Calculated properties

| crystal | space group | system | method | result |
|---|---|---|---|---|
| CsRhSe2 | R-3m | - | M05 | calculated VBM–CBM gap 2.56 eV |
| (100) ordered Sr0.5Ca0.5TiO3 surface | I-42m | 8.1-Å-thick slab | GGA-PBEsol | electron affinity χ 3.73 eV |